Calculated properties

Q: What does DFT-r2SCAN give for interstitial Fe in monoclinic HfO2 [P21/c] (net spin 3 μB at charge +1 and 2 μB at charge 0) (remark: one vibration describes it poorly; the host also self-traps holes; such values missed their lab check)?
A: The emission FWHM at 0 K for hole capture in charge state 0 is 0.39 eV.

Task: estimate the rev-vdW-DF2 result for BH2F adsorbed on Rh(100) (remark: some starts fell apart, so it may be short-lived).
Answer: intramolecular B–H bond length of the adsorbed species 1.20 Å and intramolecular B–F bond length of the adsorbed species 1.33 Å

Q: What does HSE06 on r²SCAN geometries give for an O atom (bonded to 2 In and 1 Ga; 3.17 Å from the defect) at an O vacancy (charge +2; the missing O was bonded to 1 In and 2 Ga; nearest metals In at 2.2 Å, Ga at 2.4 Å, Ga at 3.2 Å, In at 3.7 Å and Ga at 3.8 Å) in amorphous indium gallium zinc oxide with an atomic ratio of In:Ga:Zn = 3:2:1 (remark: such values missed their lab check; a learned potential made the glass)?
A: The nuclear quadrupole coupling constant C_Q of ¹⁷O is 5.08 MHz.

Task: estimate the DFT-HSE06 result for Sc_Si-C_Si in 4H-SiC (in its lowest form at each charge) (remark: not checked against measurements).
Answer: P_min (q = +1, E_F at VBM), lowest principal value of the elastic dipole tensor P_ij (P > 0 for expansion) -7.1 eV, elastic dipole P_mid (intermediate eigenvalue, positive for outward expansion of the crystal), charge +1, E_F = VBM -0.6 eV and P_max(q = +1, E_F = E_VBM), largest eigenvalue of the elastic dipole tensor (positive = expansion) 5.8 eV

Q: What does ωB97M-V/C-PCM//B3LYP-D4 give for the wet-etch step hydrolysing the Ge-H bond of GeH₂(SiH₃)-H (SiGe cluster model) with water and assisting NH₃ (3 further explicit waters, etchant at 1 mol/L, direct path with no adduct) (remark: this method missed its lab check; ωB97M-V's barriers for Ge and SiGe are far above those from measured etch rates)?
A: The largest free energy barrier at 25 °C measured from the reactants or any preceding minimum is 156.2 kJ mol⁻¹ and the log10 of the pseudo-first-order Eyring rate constant per bond in s⁻¹ at 25 °C and 1 mol/L etchant is -14.6.

Task: estimate the r²SCAN ΔSCF result for Si_Al-Be_Al in aluminum nitride AlN (charge 0, atom: Be with 4 N at 1.79 to 2.01 Å, part of the defect) (remark: such values missed their lab check, which had only other elements; functionals differ on Be's initial-state shifts).
Answer: initial-state term of ΔE_B(Be 1s) (reference: Be on the Al site, defect charge -1) 0.59 eV and final-state component of the Be 1s CLS (vs. Be_Al with q = -1) 0.09 eV

Q: What does PBEsol on r²SCAN geometries give for titanium interstitial in amorphous Si₄O₅N₂ (charge +1, mean over cells) (remark: not checked against measurements; a learned potential made the glass; a saddle is unconfirmed; an electronic state is unsure)?
A: The migration energy barrier to a distance of 10 Å, referenced to the lowest site is 2.82 eV.

Task: estimate the RPBE result for a lone Sb adatom on the Ru(0001)-(1×1)-H surface with H at the fcc sites (remark: not checked against measurements).
Answer: adatom adsorption energy E_ads (gas-phase atom as zero, negative if bound) -2.597 eV

Task: estimate the DFT-r2SCAN result for tetragonal (P42/nmc) ZrO2 with Mg on 6.25% of the cation sites and Ta on 12.5% of the cation sites (stress-free, one quasi-random Zr26Ta4Mg2O64 cell) (remark: the same calculation in r2SCAN+rVV10 missed its lab check; the tetragonal cell is distorted, and is tetragonal only on average).
Answer: average clamped static dielectric constant 57.7, lowest principal static dielectric constant at constant strain 19.5, middle eigenvalue of the static dielectric tensor at fixed strain 62.8 and largest eigenvalue of the static dielectric tensor at fixed strain 90.7

Task: estimate the DFT-r2SCAN result for Naᵢ-Hf_Si in α-quartz SiO₂ (charge +1, atom: Na with 6 O at 2.23 to 2.48 Å and 2 Si at 2.81 to 2.87 Å, part of the defect).
Answer: net Bader charge on Na in the ground state 0.88 e

Task: estimate the r²SCAN+rVV10 result for polar orthorhombic (Pca21) ZrO2 with La on 3.12% of the cation sites, Sc on 3.12% of the cation sites and compensating vacancies on 1.56% of the O sites (stress-free, one quasi-random Zr30LaScO63 cell, uniform polarization reversal through the tetragonal structure) (remark: not checked against measurements).
Answer: energy barrier to polarisation reversal, ΔE_b 36.0 meV per formula unit, ΔE(reversed − initial), same dopant site occupancy 23.2 meV per formula unit and P_s along c (ΔP/2) 48.1 μC/cm²

Q: What does r²SCAN with HSE06 band edges give for Ir_Ba in rhombohedral BaTiO₃ [R3m] (in the growth that favours it most, with chemical potentials relative to the elements of 0 eV for Ir and -5.47 eV for Ba) (remark: not checked against measurements)?
A: The E_form at the VBM (q = -1) is 6.33 eV and the defect formation energy E^f for a mid-gap Fermi level is 2.85 eV.

Task: estimate the LAK ΔSCF on r²SCAN geometries result for a Ga atom (neighbours O at 1.83, 1.88 and 1.89 Å; H at 1.62 Å; nearest metal Zn at 2.82 Å; 1.62 Å from the defect) at an O vacancy holding one H (charge -1; as H on metal; the missing O was bonded to 1 Ga and 3 Zn; nearest metals Ga at 1.8 Å, Zn at 2.1 Å, Zn at 2.2 Å, Zn at 2.8 Å and Zn at 3.2 Å) in amorphous Ga-Zn-O with Ga:Zn = 1:2 (remark: not checked against measurements; a learned potential made the glass; metals trap two of the electrons, and in HSE06 such forms are almost never as stable as charge +1; without the cell's charged background, about 0.2 eV higher per unit of positive charge).
Answer: Ga 2p BE shift vs. mean Ga BE of the defect-free film 0.20 eV

Task: estimate the r²SCAN on r²SCAN+rVV10 geometries result for the reaction Si-O + HBr → Si-Br + H-O of one molecule with one Si-O bond in non-crystalline MgSiO₃ (at one 1.66 Å bond picked for a low transition state and for a low product, with the attacked Si bonded to 4 O, and the leaving O to 1 Si and 2 Mg at angles of 93° and 115° to the bond) (remark: the same calculation in r2SCAN+rVV10 missed its lab check on reaction energies; a learned potential made the glass; other bonds change too; the search is unsure in glasses with a metal; the molecule splits at another bond first; the attacked bond doesn't fully break; counted from a lower form of the glass).
Answer: reaction energy ΔE referenced to the isolated molecule and the bare glass, negative if favorable 0.85 eV

Task: estimate the HSE06 on r²SCAN geometries result for a Zn atom (neighbours O at 1.92, 1.93, 2.05 and 2.12 Å; nearest metal Ga at 2.78 Å; 3.74 Å from the defect) at an O vacancy (charge +2; the missing O was bonded to 2 Ga and 2 Zn; nearest metals Ga at 1.9 Å, Zn at 2.4 Å, Ga at 2.4 Å, Zn at 2.5 Å and Zn at 3.6 Å) in amorphous In-Ga-Zn oxide (In:Ga:Zn = 2:1:3) (remark: such values missed their lab check; a learned potential made the glass; includes a lasting rearrangement of the glass).
Answer: ⁶⁷Zn NQCC (C_Q) 27.2 MHz and quadrupole asymmetry parameter η 0.44

Task: estimate the ωB97X-D3(BJ) result for the initial complex of W(CH₃)₆ with Zn(C₂H₅)₂ on the gas-phase ligand-exchange pathway to W(C₂H₅)(CH₃)₅ + Zn(C₂H₅)(CH₃) (singlet).
Answer: S − S(separated reactants) at 298 K and 1 bar -180.9 J/(mol K) and overall charge on the first reactant's atoms by Hirshfeld (stockholder) partitioning 0.02 e

Task: estimate the r²SCAN+rVV10 result for a surface Si atom (bonded to 3 Si, and to Ga of the adsorbate; 1.1 Å below the adsorbate-free surface's top heavy atom) beside reacted GaMe3 (split into C2H6Ga (on Si) and CH3 (on Si)) on bare Si(111), with adatoms and rest atoms (2×2) (coverage 0.65 per nm²) (remark: the real surface's full reconstruction is left out; other products may be lower).
Answer: internuclear distance of the silicon-silicon bond 2.34 Å and Si–Ga bond length to the adsorbate 2.41 Å

Task: estimate the rev-vdW-DF2 result for SiH₃Cl* → SiH₂Cl* + H* on Si-terminated PtSi(011) (b < a < c) with 15.8 Si nm⁻² preadsorbed (1.58 nm² cell) (remark: the search may have missed a lower arrangement of the layer).
Answer: breaking Si-H bond distance at the TS 1.62 Å, modulus of the imaginary harmonic frequency of the transition structure on a rigid slab 206 cm-1, net QTAIM charge on the adsorbate in the transition state -0.24 e and ZPE correction to the forward barrier -0.06 eV

Task: estimate the DFT-r2SCAN result for Hf on In's site in zinc-blende InP [F-43m] (charge +1, atom: P with 1 Hf at 2.50 Å and 3 In at 2.60 to 2.61 Å, 2.5 Å from the defect).
Answer: net Bader charge on P in the ground state -1.04 e and change in P Bader charge relative to the perfect crystal -0.22 e

Task: estimate the ωB97M-V/SMD//B3LYP-D4 result for the first transition state in the aqueous cleavage of the Ge-Ge bond of GeH(OH)2-GeH3 (a cluster model of germanium) by HF2⁻ with NH4⁺ (3 further explicit waters, etchant at 1 mol/L, its parts already together, associative path; at this point: Ge-F forms).
Answer: Ge-Ge Wiberg bond order (bond to the leaving group) 0.95, IAO charge on the central Ge atom 1.03 e, intrinsic atomic orbital (IAO) charge of the departing germanium 0.28 e and Wiberg bond order of the Ge–F bond being formed 0.14

Task: estimate the optB86b-vdW result for a stack of α-In2Se3-type Ga2Se3 (fourfold side up), α-In2Se3-type Ga2Se3 (fourfold side down) and α-In2Se3-type Ga2Se3 (fourfold side down) (bottom to top) in AcBbA BcCaB CaAbC stacking (sites lettered from the bottom, anions in capitals) (remark: not checked against measurements; rough, as the gap is nearly or fully closed; sensitive to the choice of valence shells).
Answer: interlayer binding energy per interface 19.65 meV/Å²

Task: estimate the RPBE//rev-vdW-DF2 result for hydrogen loss from adsorbed N(CH₃)₂ (N(CH₃)₂* → CH₃NCH₂* + H*) on the Ni/Si-terminated NiSi(010) slab with bulk axes b < a < c (remark: not checked against measurements).
Answer: reaction energy with each species adsorbed separately -0.48 eV

Task: estimate the r²SCAN+rVV10 result for Zn4 cluster on Cu(100) (lowest form found, unreacted with the surface) (remark: this method missed its lab check; a larger cell may hold a lower, longer shape).
Answer: E_b/n relative to isolated adatoms (positive = attractive) 0.12 eV, reaction energy for cluster(N) → cluster(N−1) + isolated adatom, all adsorbed 0.14 eV, formation energy per atom relative to the bulk metal -0.15 eV, average energy per atom needed to remove all atoms of the cluster from the surface to vacuum as free atoms 1.84 eV and E_2 + E_2 − E_N (adsorbed clusters, N the total number of atoms) 0.15 eV

Task: estimate the DFT-r2SCAN result for N_O-N_O in quartz-type GeO₂ (in its lowest form at each charge) (remark: not checked against measurements).
Answer: lowest eigenvalue of the elastic dipole tensor in charge state 0 (positive for lattice expansion) -12.0 eV, second-largest principal component of the elastic dipole tensor for charge state 0 (positive if the defect expands the lattice) -3.0 eV and maximum eigenvalue of the elastic dipole tensor P_ij for q = 0 (positive = expansive) 4.0 eV

Q: What does DFT-HSE06 give for Sb on Si's site near the interface of SiO2 on Si(001) (model 3) (1.2 Å into the amorphous SiO2 from interface 2, at a site bonded to 4 O) (remark: one site in one model; this method missed its lab check)?
A: The Fermi contact coupling of 29Si at the atom carrying the most spin, charge state 0 is -437.0 MHz.

Task: estimate the DFT (LDA) result for wurtzite GaN with P on 2.08% of the anion sites (stress-free, Ga48PN47 cell, uniform polarization reversal through the layered hexagonal structure) (remark: not checked against measurements).
Answer: energy barrier to polarisation reversal, ΔE_b 489.2 meV per formula unit, ΔE(reversed − initial), same dopant site occupancy 0.0 meV per formula unit and P_s along c (ΔP/2) 135.4 μC/cm²

Task: estimate the DD-PBE0 on HSE06 geometries result for Si_Hf-Ga_Hf in ordered Hf₀.₅Zr₀.₅O₂ [Pc] (polar orthorhombic phase, Hf and Zr in alternate (001) planes, charge 0, spin 1/2, about C1 symmetry, nucleus: Zr with 7 O at 2.01 to 2.39 Å, 2.39 Å from the atom with the most spin) (remark: a lower, rearranged state exists; the isotropic part is numerically unsure by about 3 MHz; the isotropic part lacks core polarization).
Answer: a_iso(⁹¹Zr) 3.16 MHz

Task: estimate the optB88-vdW//rev-vdW-DF2 result for the reaction Si2H6* → 2 SiH3* on Ni-terminated δ-Ni2Si(100) (axes b < a < c) precovered with 5.7 CO per nm² (1.05 nm² cell) (remark: the same calculation in rev-vdW-DF2 missed its lab check on clean surfaces' barriers; the layer rearranges into a higher form than its reference, and a lower one may exist).
Answer: reverse activation energy relative to the separately adsorbed products 1.18 eV, E_a,app (from the gas-phase reactant) -1.08 eV and TS energy shift, covered minus clean surface, gas-referenced 0.96 eV

Task: estimate the TASK on r²SCAN geometries result for crystalline GaSb (F-43m) containing 6.25 Be_Ga impurities per hundred Ga sites (1.1×10²¹ cm⁻³) (periodic array of neutral dopants, at the undoped r2SCAN+rVV10 lattice, no spin-orbit coupling) (remark: the same calculation in HSE06 missed its lab check).
Answer: theoretical shift in band-gap energy when the undoped host is given as many holes, balanced by a uniform negative background charge 0.002 eV, increase in the optical gap ΔE_g,opt (undoped host, equal hole density in jellium) 0.732 eV, optical effective mass of the undoped host with the same number of holes in a jellium background 0.336 m_0 and ħω_p (unscreened, undoped host with jellium background, equal hole density) 2.12 eV

Q: What does r²SCAN with semicore states give for an O atom (bonded to 2 In and 1 Ga at 1.86 to 2.28 Å) in amorphous In-Ga-O with In:Ga = 2:1 (defect-free, quenched sample 5) (remark: such values missed their lab check; a learned potential made the glass)?
A: The nuclear quadrupole coupling constant C_Q of ¹⁷O is 4.62 MHz.

Q: What does RPBE on r²SCAN geometries give for Pt in solid solution in molybdenum nitride MoN [Pnma] (rich limits set by the pure elements or spontaneous vacancies, ignoring other compounds) (remark: not checked against measurements; the perfect host can distort, which makes this less sure; this route is in doubt)?
A: The Q_int (equilibrium, Mo-rich, from the most stable site) is 6.44 eV and the Q_int (equilibrium, N-rich, from the most stable site) is 6.88 eV.

Q: What does TASK on r²SCAN geometries give for crystalline SiGe (F-43m) containing 6.25 Mg_Ge impurities per hundred Ge sites (1.5×10²¹ cm⁻³) (ordered alloy, periodic array of neutral dopants, at the undoped r2SCAN lattice, no spin-orbit coupling) (remark: the same calculation in HSE06 missed its lab check)?
A: The theoretical shift in band-gap energy when the undoped host is given as many holes, balanced by a uniform negative background charge is 0.070 eV, the optical effective mass of the undoped host with the same number of holes in a jellium background is 0.367 m_0 and the ħω_p (unscreened, undoped host with jellium background, equal hole density) is 3.32 eV.